Relaxed structures from a DFT study of Cr on Si's site at the C core of the basal 30° Shockley partial in SiC (P63mc)

They can include metastable forms and reference structures, such as a clean host or a free molecule. Learned potentials proposed many of the starting structures, and made any amorphous part.

The defect in the dipole's cell (C448CrSi447, charge +2), relaxed in r2SCAN:
896
Lattice="19.1785 -20.1684 -0.681 18.2296 20.1684 0.7312 0 0 12.3107" pbc="T T T"
Si 20.818 -2.201 0.134
C 15.372 -0.335 0.069
Si 11.814 0.273 0.075
C 17.27 -17.958 0.189
Si 20.836 -17.333 0.195
C 20.887 -15.442 0.249
C 20.897 -5.352 0.242
Si 19.106 -4.731 0.229
C 19.053 -2.834 0.157
C 24.439 -2.796 0.19
Si 15.484 -2.226 0.188
Si 26.219 -2.156 0.213
C 15.553 -15.435 0.283
Si 19.114 -14.809 0.258
C 19.141 -12.914 0.29
C 24.498 -12.922 0.314
Si 15.586 -12.288 0.323
Si 20.925 -12.289 0.291
C 15.592 -10.404 0.323
C 20.932 -10.397 0.302
Si 17.369 -9.773 0.301
Si 22.713 -9.762 0.323
C 17.361 -7.879 0.284
C 22.706 -7.86 0.317
Si 15.582 -7.264 0.299
Si 20.918 -7.245 0.284
C 15.56 -5.377 0.27
Si 13.78 -4.763 0.314
Si 24.474 -4.699 0.279
C 13.733 -2.868 0.275
C 13.806 -12.904 0.363
C 10.257 -10.391 0.427
C 26.287 -10.402 0.384
Si 12.037 -9.775 0.375
Si 28.07 -9.769 0.449
C 12.033 -7.892 0.357
Si 10.255 -7.283 0.416
Si 26.284 -7.216 0.391
C 10.251 -5.403 0.425
C 26.281 -5.301 0.358
Si 10.229 -2.337 0.441
C 10.228 -0.511 0.421
C 28.066 -7.856 0.475
Si 8.474 -4.791 0.51
Si 29.895 -4.705 0.538
C 31.672 -5.35 0.593
C 8.475 -2.917 0.567
C 29.935 -2.801 0.595
C 3.227 -2.842 0.667
Si 5.007 -2.221 0.655
Si 31.754 -2.196 0.683
C 5.098 -0.325 0.747
C 31.87 -0.298 0.828
Si 3.336 0.313 0.774
Si 8.633 0.277 0.767
Si 35.423 0.321 0.835
Si 30.147 0.358 0.892
C 3.429 2.202 0.875
C 8.826 2.143 1.016
C 30.207 2.245 1.02
Si 7.037 2.806 0.952
Si 33.744 2.847 0.958
C 7.082 4.696 1
Si 5.296 5.345 0.967
Si 7.108 7.863 1.041
Si 28.493 2.969 1.144
Si 10.694 5.3 1.124
Si 32.021 5.377 1.067
C 10.688 7.212 1.123
C 28.486 4.818 1.164
Si 26.708 5.423 1.244
C 26.708 7.297 1.233
Si 12.47 7.853 1.202
Si 28.487 7.906 1.173
C 12.464 9.752 1.213
Si 24.926 10.401 1.228
C 24.93 12.283 1.223
Si 12.473 12.921 1.245
C 24.993 2.258 1.323
C 12.494 4.68 1.254
C 23.181 4.755 1.324
Si 16.077 5.351 1.324
Si 21.401 5.376 1.343
C 16.051 7.245 1.28
C 21.383 7.266 1.309
Si 17.828 7.878 1.302
Si 23.153 7.899 1.285
C 17.817 9.765 1.291
C 23.15 9.778 1.267
Si 14.248 10.389 1.259
Si 19.596 10.4 1.292
C 14.253 12.29 1.28
C 19.603 12.293 1.3
Si 17.828 12.915 1.308
Si 23.159 12.911 1.271
C 17.853 14.805 1.339
C 23.178 14.795 1.302
Si 16.082 15.437 1.337
Si 21.412 15.433 1.338
C 14.339 2.187 1.419
C 19.705 2.215 1.428
Si 12.522 2.785 1.357
Si 17.917 2.838 1.425
Si 23.214 2.871 1.376
C 17.864 4.725 1.356
C 16.133 17.334 1.397
Si 17.924 17.963 1.416
C 23.351 -0.297 1.535
Si 19.803 0.321 1.533
Si 25.069 0.37 1.457
C 18.003 19.859 1.495
C 18.052 -0.323 1.567
Si 14.462 0.296 1.598
C 19.932 -17.959 1.719
Si 18.168 -17.328 1.737
C 16.391 -2.847 1.726
C 21.732 -2.822 1.695
Si 18.149 -2.212 1.682
Si 23.502 -2.185 1.694
C 12.694 -0.361 1.7
C 18.215 -15.439 1.792
Si 16.448 -14.805 1.822
Si 21.788 -14.811 1.798
C 21.816 -12.914 1.828
Si 18.252 -12.29 1.833
C 18.26 -10.402 1.839
Si 20.038 -9.768 1.838
C 14.698 -7.886 1.847
C 20.031 -7.871 1.824
Si 18.248 -7.255 1.816
C 18.226 -5.365 1.779
C 23.582 -5.333 1.819
Si 16.442 -4.743 1.791
Si 21.782 -4.72 1.775
C 27.201 -2.73 1.824
Si 12.836 -2.248 1.817
C 16.471 -12.913 1.853
Si 12.925 -12.276 1.912
Si 23.603 -12.291 1.851
C 12.927 -10.399 1.905
C 23.608 -10.394 1.869
Si 14.704 -9.775 1.866
Si 25.392 -9.76 1.913
C 25.387 -7.848 1.919
Si 12.918 -7.277 1.885
Si 23.597 -7.232 1.861
C 12.903 -5.394 1.87
Si 27.189 -4.667 1.905
Si 9.364 -9.775 1.974
C 9.363 -7.898 1.961
Si 7.588 -7.28 2.026
Si 28.966 -7.227 2.031
C 28.975 -5.318 2.047
Si 11.125 -4.787 1.961
C 11.093 -2.89 1.991
C 7.594 -5.405 2.053
Si 5.834 -4.752 2.112
Si 7.642 -2.257 2.144
Si 29.038 -2.177 2.13
Si 32.582 -4.724 2.156
C 5.866 -2.859 2.177
C 32.63 -2.825 2.221
Si 2.35 -2.208 2.217
Si 34.433 -2.202 2.262
C 7.744 -0.361 2.272
C 2.426 -0.313 2.293
Si 0.67 0.319 2.314
Si 5.986 0.296 2.312
C 29.227 -0.287 2.409
C 34.517 -0.306 2.36
Si 32.763 0.331 2.393
Si 4.334 2.828 2.435
Si 27.609 0.549 2.492
C 6.111 2.184 2.454
C 32.845 2.219 2.491
C 4.389 4.719 2.489
Si 9.772 2.74 2.631
Si 31.1 2.867 2.563
C 9.789 4.652 2.63
C 31.125 4.751 2.612
Si 7.995 5.317 2.563
C 8.006 7.226 2.585
C 27.606 2.359 2.701
Si 29.372 5.419 2.694
C 29.375 7.293 2.702
Si 9.79 7.853 2.652
C 9.786 9.756 2.678
Si 11.569 10.392 2.743
Si 25.834 2.929 2.834
C 25.825 4.793 2.802
Si 13.396 5.332 2.793
Si 24.049 5.402 2.848
C 13.374 7.231 2.756
C 18.72 7.256 2.848
C 24.042 7.283 2.822
Si 15.154 7.868 2.807
Si 20.493 7.887 2.846
Si 25.816 7.906 2.779
C 15.143 9.759 2.804
C 20.486 9.772 2.83
C 25.815 9.778 2.759
Si 16.926 10.395 2.828
Si 22.261 10.404 2.81
C 11.569 12.3 2.769
C 16.932 12.292 2.842
C 22.268 12.292 2.812
Si 15.153 12.915 2.829
Si 20.495 12.916 2.84
C 11.6 2.131 2.891
C 22.355 2.23 2.934
Si 15.242 2.826 2.945
C 15.191 4.713 2.863
C 20.526 4.736 2.893
Si 18.745 5.363 2.888
C 15.178 14.808 2.86
C 20.518 14.803 2.871
Si 18.75 15.436 2.888
C 18.797 17.331 2.945
C 26.046 -0.255 3.019
C 17.039 2.206 2.973
Si 20.574 2.85 2.953
C 15.413 -0.337 3.127
C 20.699 -0.312 3.091
Si 17.156 0.311 3.086
Si 22.443 0.337 3.052
C 19.051 -2.834 3.236
Si 20.815 -2.201 3.213
C 17.269 -17.957 3.266
Si 20.831 -17.33 3.272
C 20.885 -15.44 3.327
Si 19.112 -14.808 3.336
C 15.568 -5.38 3.346
C 20.896 -5.353 3.321
Si 19.105 -4.731 3.307
C 13.754 -2.874 3.336
C 24.446 -2.789 3.267
Si 15.499 -2.226 3.257
Si 26.231 -2.139 3.295
Si 11.784 0.249 3.279
C 15.552 -15.434 3.36
C 13.806 -12.905 3.44
C 19.139 -12.913 3.367
C 24.497 -12.92 3.392
Si 15.586 -12.289 3.4
Si 20.924 -12.288 3.368
C 15.593 -10.406 3.399
C 20.931 -10.397 3.38
Si 17.37 -9.774 3.378
Si 22.712 -9.763 3.401
C 12.034 -7.899 3.434
C 17.364 -7.881 3.36
C 22.705 -7.861 3.395
Si 15.586 -7.267 3.376
Si 20.918 -7.246 3.362
C 26.281 -5.302 3.436
Si 13.79 -4.768 3.385
Si 24.477 -4.695 3.358
C 10.256 -10.392 3.505
C 26.287 -10.401 3.462
Si 12.037 -9.779 3.452
Si 28.07 -9.768 3.527
Si 10.251 -7.298 3.489
Si 26.284 -7.215 3.469
C 10.246 -5.431 3.499
C 28.067 -7.855 3.552
Si 8.476 -4.797 3.59
Si 29.893 -4.702 3.62
Si 10.231 -2.331 3.604
C 31.67 -5.348 3.671
C 8.474 -2.92 3.657
C 3.215 -2.845 3.743
C 29.929 -2.796 3.682
Si 4.99 -2.221 3.731
Si 31.746 -2.19 3.766
C 5.059 -0.325 3.816
Si 3.314 0.315 3.846
C 31.844 -0.293 3.916
Si 8.578 0.262 3.873
Si 35.423 0.322 3.911
Si 30.098 0.365 3.999
C 3.42 2.205 3.952
Si 7.026 2.809 4.029
Si 33.742 2.848 4.035
Si 5.294 5.348 4.044
C 8.806 2.14 4.095
C 30.2 2.245 4.101
C 7.078 4.699 4.078
Si 32.021 5.376 4.145
Si 7.108 7.864 4.118
C 10.213 -0.512 4.153
Si 28.476 2.935 4.236
C 28.482 4.801 4.242
Si 10.698 5.305 4.195
C 10.69 7.215 4.199
C 12.502 4.689 4.322
Si 26.708 5.419 4.323
C 26.708 7.295 4.311
Si 12.472 7.856 4.279
Si 28.486 7.906 4.25
C 12.465 9.755 4.291
C 23.148 9.777 4.344
Si 14.249 10.391 4.337
Si 24.925 10.399 4.307
C 24.928 12.28 4.303
Si 12.472 12.923 4.323
Si 23.157 12.908 4.348
C 24.993 2.262 4.397
Si 12.54 2.8 4.409
C 17.865 4.726 4.434
C 23.18 4.755 4.402
Si 16.078 5.352 4.4
Si 21.401 5.376 4.42
C 16.052 7.246 4.358
C 21.382 7.266 4.387
Si 17.828 7.878 4.38
Si 23.151 7.899 4.363
C 17.818 9.766 4.369
Si 19.597 10.4 4.37
C 14.253 12.292 4.358
C 19.604 12.293 4.378
Si 17.828 12.916 4.386
C 17.853 14.805 4.417
C 23.172 14.791 4.379
Si 16.082 15.438 4.414
Si 21.408 15.431 4.416
Si 25.094 0.373 4.524
C 14.358 2.191 4.488
C 19.705 2.215 4.508
Si 17.918 2.838 4.502
Si 23.217 2.87 4.452
C 16.132 17.334 4.474
Si 17.923 17.964 4.494
C 23.356 -0.29 4.596
Si 19.802 0.321 4.615
C 18.003 19.859 4.572
C 12.852 -0.371 4.735
C 18.05 -0.321 4.651
Si 14.543 0.298 4.65
C 19.93 -17.959 4.798
Si 18.167 -17.328 4.815
C 16.391 -2.846 4.808
C 21.732 -2.82 4.771
Si 18.149 -2.211 4.762
Si 23.501 -2.178 4.768
C 18.214 -15.439 4.87
Si 16.447 -14.805 4.9
Si 21.785 -14.809 4.876
C 16.47 -12.913 4.931
C 21.815 -12.912 4.906
Si 18.251 -12.29 4.911
Si 23.603 -12.291 4.929
C 18.259 -10.402 4.917
C 23.609 -10.395 4.947
Si 14.709 -9.781 4.944
Si 20.038 -9.769 4.916
C 14.708 -7.897 4.924
C 20.031 -7.872 4.902
Si 18.248 -7.255 4.894
Si 23.597 -7.232 4.938
C 12.931 -5.426 4.944
C 18.226 -5.365 4.858
C 23.582 -5.335 4.895
Si 16.443 -4.743 4.869
Si 21.783 -4.719 4.853
C 27.195 -2.734 4.902
Si 12.877 -2.27 4.877
Si 12.925 -12.276 4.99
C 12.929 -10.4 4.984
Si 25.392 -9.759 4.991
C 9.362 -7.901 5.041
C 25.387 -7.847 4.997
Si 12.932 -7.295 4.96
Si 11.156 -4.849 5.018
Si 27.188 -4.664 4.984
C 11.172 -3.017 5.021
Si 9.364 -9.777 5.054
Si 7.587 -7.281 5.104
Si 28.965 -7.227 5.109
C 7.59 -5.407 5.13
C 28.973 -5.32 5.126
Si 5.827 -4.757 5.188
Si 32.583 -4.724 5.233
Si 7.6 -2.253 5.21
Si 29.02 -2.152 5.217
C 5.843 -2.869 5.25
C 32.634 -2.826 5.296
Si 2.35 -2.208 5.298
Si 34.434 -2.202 5.338
C 7.609 -0.358 5.324
C 2.427 -0.312 5.378
C 34.522 -0.306 5.434
Si 0.669 0.319 5.396
Si 5.92 0.304 5.383
C 29.154 -0.26 5.499
Si 32.771 0.333 5.463
C 6.094 2.19 5.53
Si 4.326 2.835 5.512
C 32.846 2.221 5.567
Si 31.099 2.868 5.638
C 4.385 4.723 5.566
Si 7.997 5.316 5.636
Si 9.788 2.749 5.682
C 9.795 4.657 5.701
C 31.125 4.752 5.688
C 8.007 7.225 5.662
Si 9.791 7.853 5.728
C 27.588 2.372 5.778
Si 29.372 5.422 5.763
C 13.374 7.232 5.834
C 29.376 7.295 5.777
C 9.787 9.757 5.755
C 25.814 9.777 5.838
Si 11.569 10.393 5.821
C 11.569 12.301 5.847
C 10.243 -0.523 5.908
C 11.635 2.158 5.94
Si 25.833 2.933 5.906
C 15.191 4.715 5.942
C 25.82 4.798 5.88
Si 13.398 5.335 5.867
Si 24.048 5.404 5.925
C 18.721 7.256 5.926
C 24.04 7.285 5.9
Si 15.155 7.869 5.885
Si 20.493 7.887 5.924
Si 25.815 7.905 5.856
C 15.144 9.76 5.882
C 20.486 9.771 5.908
Si 16.926 10.395 5.906
Si 22.261 10.404 5.889
C 16.932 12.292 5.92
C 22.268 12.292 5.891
Si 15.153 12.915 5.907
Si 20.495 12.916 5.918
C 15.179 14.808 5.937
C 22.359 2.23 6.013
Si 15.245 2.83 6.017
Si 20.577 2.849 6.032
C 20.527 4.736 5.972
Si 18.746 5.363 5.966
C 20.517 14.803 5.95
Si 18.749 15.436 5.966
C 18.796 17.331 6.024
C 25.947 -0.285 6.06
Si 22.454 0.336 6.124
Si 27.587 0.555 6.138
C 17.039 2.207 6.054
C 15.413 -0.332 6.225
C 20.707 -0.312 6.171
Si 11.858 0.276 6.16
Si 17.161 0.313 6.179
C 17.269 -17.957 6.344
C 19.052 -2.834 6.315
C 24.431 -2.8 6.344
Si 15.504 -2.224 6.343
Si 20.817 -2.201 6.291
Si 20.832 -17.331 6.351
C 15.551 -15.435 6.438
C 20.885 -15.441 6.404
Si 19.112 -14.808 6.414
C 19.14 -12.913 6.445
Si 20.924 -12.289 6.447
C 17.364 -7.881 6.439
Si 20.918 -7.246 6.44
C 15.569 -5.38 6.425
C 20.897 -5.353 6.399
Si 19.106 -4.731 6.385
Si 24.472 -4.699 6.435
C 13.756 -2.87 6.423
Si 26.206 -2.143 6.359
C 13.805 -12.905 6.519
C 24.5 -12.924 6.469
Si 15.586 -12.289 6.479
C 15.593 -10.406 6.48
C 20.931 -10.397 6.458
C 26.287 -10.402 6.539
Si 12.037 -9.779 6.531
Si 17.37 -9.774 6.457
Si 22.713 -9.763 6.479
C 12.034 -7.898 6.511
C 22.706 -7.861 6.473
Si 15.586 -7.267 6.453
Si 26.284 -7.214 6.547
C 26.28 -5.3 6.515
Si 13.791 -4.77 6.463
Si 10.255 -2.333 6.486
C 10.257 -10.393 6.584
Si 28.07 -9.768 6.604
C 28.066 -7.855 6.63
Si 10.252 -7.298 6.57
C 10.248 -5.43 6.571
C 31.673 -5.349 6.748
Si 8.481 -4.79 6.654
Si 29.896 -4.701 6.694
C 8.491 -2.908 6.698
C 3.218 -2.844 6.825
C 29.938 -2.8 6.751
Si 4.994 -2.221 6.812
Si 31.754 -2.193 6.839
Si 8.666 0.244 6.766
C 5.065 -0.326 6.914
Si 3.318 0.314 6.938
C 31.878 -0.297 6.983
Si 35.42 0.321 6.99
C 3.422 2.204 7.032
Si 30.145 0.347 7.054
C 8.841 2.119 7.143
Si 7.039 2.793 7.092
Si 33.741 2.846 7.112
Si 5.298 5.342 7.119
C 30.201 2.243 7.175
C 7.086 4.688 7.151
Si 32.019 5.376 7.222
Si 7.108 7.864 7.195
Si 28.482 2.975 7.296
C 28.489 4.827 7.318
Si 10.694 5.306 7.27
C 10.689 7.215 7.277
Si 28.487 7.904 7.329
C 12.498 4.693 7.401
Si 26.709 5.424 7.398
C 16.052 7.246 7.436
C 26.707 7.297 7.389
Si 12.472 7.856 7.358
Si 23.152 7.899 7.441
C 12.464 9.754 7.369
C 17.818 9.766 7.447
C 23.149 9.777 7.423
Si 14.249 10.391 7.415
Si 19.596 10.4 7.448
Si 24.925 10.399 7.385
C 14.253 12.291 7.435
C 24.929 12.281 7.382
Si 12.473 12.922 7.401
Si 23.158 12.908 7.428
C 24.999 2.253 7.477
Si 12.543 2.811 7.458
Si 23.221 2.868 7.532
C 17.865 4.726 7.513
C 23.181 4.753 7.48
Si 16.079 5.353 7.479
Si 21.403 5.375 7.499
C 21.383 7.265 7.465
Si 17.828 7.878 7.458
C 19.603 12.293 7.457
Si 17.828 12.915 7.464
C 17.853 14.805 7.495
C 23.174 14.792 7.46
Si 16.082 15.438 7.492
Si 21.409 15.431 7.495
Si 25.072 0.356 7.605
C 14.345 2.195 7.566
C 19.706 2.215 7.586
Si 17.919 2.839 7.581
C 16.131 17.334 7.552
Si 17.923 17.964 7.573
C 18.058 -0.321 7.733
C 23.345 -0.298 7.691
Si 14.498 0.308 7.731
Si 19.809 0.321 7.695
C 18.001 19.859 7.653
Si 18.152 -2.212 7.843
Si 23.5 -2.184 7.848
C 12.718 -0.37 7.787
C 19.932 -17.96 7.877
Si 18.168 -17.329 7.893
C 18.215 -15.44 7.947
C 18.226 -5.365 7.936
Si 16.443 -4.743 7.948
Si 21.782 -4.72 7.932
C 16.393 -2.846 7.889
C 21.73 -2.822 7.852
Si 16.447 -14.805 7.977
Si 21.79 -14.813 7.953
C 16.47 -12.913 8.009
C 21.818 -12.915 7.983
Si 18.252 -12.29 7.989
Si 23.604 -12.293 8.006
C 18.26 -10.402 7.995
C 23.609 -10.396 8.024
Si 14.705 -9.776 8.022
Si 20.038 -9.768 7.994
C 14.699 -7.887 8.001
C 20.031 -7.871 7.981
Si 12.92 -7.279 8.037
Si 18.248 -7.255 7.972
Si 23.597 -7.232 8.017
C 12.907 -5.396 8.019
C 23.582 -5.334 7.976
C 27.206 -2.721 7.974
Si 12.839 -2.276 7.952
Si 12.925 -12.275 8.069
C 12.928 -10.399 8.062
Si 9.364 -9.775 8.132
Si 25.392 -9.76 8.069
C 9.363 -7.898 8.12
C 25.387 -7.848 8.075
Si 11.129 -4.796 8.08
Si 27.191 -4.659 8.059
C 11.099 -2.9 8.063
Si 7.59 -7.276 8.181
Si 28.966 -7.226 8.186
C 7.6 -5.397 8.205
C 28.975 -5.318 8.202
Si 5.838 -4.75 8.263
Si 32.583 -4.724 8.311
C 5.876 -2.856 8.323
Si 7.656 -2.255 8.271
Si 29.051 -2.164 8.291
C 32.632 -2.825 8.377
Si 2.351 -2.208 8.377
Si 34.433 -2.202 8.418
C 7.8 -0.361 8.358
Si 6.013 0.293 8.439
C 2.427 -0.313 8.46
C 34.521 -0.307 8.517
Si 0.67 0.319 8.476
Si 32.768 0.33 8.548
Si 27.638 0.551 8.509
C 29.275 -0.293 8.597
C 6.124 2.179 8.603
C 32.846 2.219 8.646
Si 4.34 2.824 8.587
C 4.393 4.715 8.643
Si 9.747 2.749 8.749
Si 31.099 2.865 8.714
Si 7.991 5.317 8.712
C 8.005 7.225 8.739
C 9.786 4.654 8.775
C 31.125 4.75 8.767
Si 29.372 5.42 8.848
Si 9.79 7.851 8.807
C 9.786 9.755 8.833
C 27.621 2.368 8.862
Si 13.396 5.33 8.948
C 13.373 7.228 8.913
C 29.376 7.294 8.86
Si 25.817 7.905 8.934
C 25.815 9.778 8.916
Si 11.569 10.392 8.898
C 11.569 12.3 8.925
C 11.596 2.171 9.006
Si 25.852 2.924 8.982
C 15.189 4.713 9.019
C 20.527 4.736 9.05
C 25.827 4.792 8.956
Si 18.745 5.363 9.044
Si 24.053 5.4 9.002
C 18.721 7.255 9.004
C 24.043 7.283 8.978
Si 15.154 7.867 8.964
Si 20.493 7.886 9.002
C 15.143 9.758 8.96
C 20.486 9.771 8.986
Si 16.925 10.395 8.983
Si 22.261 10.404 8.967
C 16.931 12.291 8.997
C 22.268 12.292 8.97
Si 15.153 12.915 8.984
Si 20.495 12.916 8.997
C 15.178 14.808 9.016
C 20.518 14.803 9.029
Si 18.75 15.436 9.044
C 17.034 2.205 9.13
C 22.358 2.23 9.091
Si 15.241 2.829 9.101
Si 20.576 2.849 9.111
C 18.797 17.331 9.103
C 26.062 -0.246 9.165
Si 17.149 0.311 9.247
Si 22.452 0.337 9.21
C 15.39 -0.334 9.286
C 20.706 -0.312 9.255
Cr 11.822 0.319 9.297
C 17.27 -17.958 9.422
Si 20.838 -17.334 9.428
C 19.051 -2.834 9.395
C 24.45 -2.787 9.42
Si 15.489 -2.227 9.414
Si 20.817 -2.201 9.371
Si 26.236 -2.124 9.439
C 15.553 -15.435 9.516
C 20.889 -15.443 9.482
Si 19.114 -14.81 9.491
C 19.141 -12.914 9.523
C 24.499 -12.924 9.547
Si 20.925 -12.29 9.524
C 20.932 -10.398 9.535
Si 17.37 -9.773 9.534
C 17.362 -7.879 9.516
Si 15.583 -7.264 9.531
Si 20.918 -7.245 9.518
C 15.562 -5.376 9.502
C 20.896 -5.353 9.478
Si 13.782 -4.764 9.541
Si 19.105 -4.731 9.464
Si 24.479 -4.693 9.511
C 13.733 -2.867 9.495
C 13.806 -12.904 9.597
Si 15.586 -12.288 9.556
C 15.592 -10.404 9.556
C 26.287 -10.402 9.617
Si 12.037 -9.775 9.608
Si 22.713 -9.763 9.557
C 12.034 -7.892 9.589
C 22.705 -7.861 9.551
Si 10.255 -7.286 9.644
Si 26.285 -7.214 9.623
C 10.254 -5.407 9.646
C 26.283 -5.299 9.59
Si 10.264 -2.344 9.647
C 10.325 -0.46 9.616
C 10.257 -10.39 9.662
Si 28.07 -9.768 9.682
C 28.067 -7.855 9.707
Si 8.483 -4.785 9.738
C 31.673 -5.351 9.826
Si 29.895 -4.705 9.775
C 8.497 -2.895 9.792
C 29.937 -2.806 9.839
C 3.229 -2.841 9.898
Si 5.011 -2.22 9.883
Si 31.752 -2.191 9.922
C 5.111 -0.325 9.97
Si 3.342 0.312 10.003
Si 8.64 0.282 9.964
C 31.866 -0.295 10.079
Si 35.424 0.321 10.069
Si 30.123 0.356 10.134
C 3.433 2.201 10.107
C 8.835 2.139 10.239
Si 7.034 2.804 10.179
Si 33.743 2.847 10.189
C 7.085 4.693 10.231
Si 5.297 5.343 10.199
C 30.211 2.24 10.259
Si 32.021 5.376 10.299
Si 7.108 7.863 10.274
Si 28.489 2.935 10.374
C 28.486 4.801 10.402
Si 10.69 5.297 10.352
C 10.688 7.209 10.354
Si 12.47 7.852 10.435
Si 28.487 7.907 10.407
C 12.464 9.751 10.446
C 12.493 4.674 10.472
Si 26.711 5.418 10.475
C 16.051 7.244 10.514
C 21.384 7.266 10.543
C 26.709 7.294 10.467
Si 17.828 7.877 10.536
Si 23.153 7.899 10.518
C 17.817 9.765 10.525
C 23.15 9.778 10.5
Si 14.248 10.389 10.492
Si 19.596 10.4 10.526
Si 24.926 10.401 10.462
C 14.253 12.29 10.513
C 19.603 12.293 10.534
C 24.93 12.284 10.457
Si 12.473 12.921 10.478
Si 17.827 12.915 10.542
Si 23.159 12.911 10.504
C 23.178 14.796 10.534
C 14.352 2.188 10.647
C 25.002 2.265 10.552
Si 12.548 2.785 10.601
Si 23.221 2.871 10.607
C 17.863 4.724 10.59
C 23.182 4.755 10.557
Si 16.076 5.35 10.559
Si 21.403 5.376 10.576
C 17.853 14.805 10.573
Si 16.082 15.437 10.57
Si 21.413 15.433 10.571
C 16.133 17.333 10.63
Si 25.118 0.382 10.663
C 19.702 2.215 10.663
Si 17.914 2.837 10.66
Si 17.924 17.963 10.651
C 18.004 19.859 10.732
C 18.04 -0.322 10.809
C 23.379 -0.289 10.761
Si 14.495 0.299 10.803
Si 19.798 0.32 10.772
C 21.738 -2.819 10.928
Si 18.143 -2.212 10.919
Si 23.51 -2.179 10.922
C 12.762 -0.381 10.896
C 19.935 -17.961 10.953
Si 18.17 -17.33 10.97
C 18.216 -15.441 11.025
Si 21.789 -14.812 11.031
Si 18.246 -7.254 11.05
C 18.222 -5.364 11.013
Si 16.437 -4.741 11.026
Si 21.785 -4.718 11.008
C 16.38 -2.843 10.964
Si 12.847 -2.27 11.046
Si 16.448 -14.805 11.055
C 16.471 -12.913 11.087
C 21.817 -12.915 11.061
Si 12.925 -12.274 11.146
Si 18.252 -12.29 11.067
Si 23.604 -12.292 11.084
C 12.928 -10.397 11.139
C 18.259 -10.402 11.072
C 23.609 -10.395 11.102
Si 14.705 -9.775 11.099
Si 20.038 -9.768 11.071
Si 25.392 -9.76 11.146
C 14.7 -7.888 11.079
C 20.029 -7.871 11.058
Si 12.922 -7.279 11.117
Si 23.597 -7.231 11.092
C 12.911 -5.399 11.101
C 23.584 -5.333 11.05
Si 27.189 -4.665 11.136
C 27.198 -2.731 11.056
Si 9.366 -9.77 11.209
C 9.367 -7.888 11.196
C 25.388 -7.847 11.152
Si 11.136 -4.803 11.176
C 11.117 -2.926 11.182
Si 7.59 -7.275 11.257
Si 28.965 -7.229 11.264
C 7.598 -5.398 11.281
C 28.973 -5.322 11.281
Si 5.836 -4.751 11.342
Si 32.584 -4.726 11.388
C 5.87 -2.859 11.403
Si 7.642 -2.252 11.368
Si 29.025 -2.166 11.364
C 32.636 -2.828 11.453
Si 2.358 -2.208 11.452
Si 34.436 -2.203 11.495
C 7.746 -0.355 11.477
C 2.442 -0.313 11.529
Si 0.677 0.318 11.55
Si 5.991 0.3 11.534
C 29.17 -0.268 11.642
C 34.526 -0.307 11.594
Si 32.778 0.331 11.619
C 6.118 2.185 11.686
C 32.851 2.22 11.725
Si 4.338 2.828 11.667
C 4.391 4.718 11.722
Si 31.106 2.869 11.789
C 31.127 4.752 11.845
Si 7.996 5.316 11.795
C 8.006 7.224 11.818
C 27.596 2.36 11.939
Si 9.785 2.745 11.859
C 9.791 4.652 11.861
Si 29.374 5.421 11.919
C 29.377 7.294 11.935
Si 9.79 7.85 11.885
C 9.786 9.755 11.911
C 25.824 4.795 12.036
Si 13.391 5.321 12.033
C 13.371 7.223 11.989
Si 15.153 7.864 12.04
Si 25.817 7.907 12.011
C 15.142 9.756 12.037
C 25.817 9.78 11.992
Si 11.569 10.391 11.976
Si 22.262 10.405 12.043
C 11.569 12.299 12.002
C 22.269 12.294 12.046
C 11.621 2.152 12.111
Si 25.83 2.933 12.064
C 15.187 4.709 12.099
C 20.528 4.736 12.126
Si 18.745 5.363 12.121
Si 24.049 5.403 12.08
C 18.721 7.255 12.081
C 24.043 7.285 12.055
Si 20.493 7.887 12.079
C 20.486 9.772 12.063
Si 16.925 10.394 12.061
C 16.931 12.29 12.075
Si 15.153 12.914 12.062
Si 20.496 12.917 12.073
C 15.179 14.807 12.093
C 20.52 14.804 12.105
Si 18.752 15.437 12.121
Si 27.616 0.551 12.154
C 17.032 2.204 12.21
C 22.359 2.23 12.166
Si 15.237 2.822 12.187
Si 20.576 2.849 12.186
C 18.801 17.332 12.179
C 20.71 -0.312 12.324
C 25.991 -0.277 12.253
Si 17.136 0.31 12.331
Si 22.458 0.338 12.278
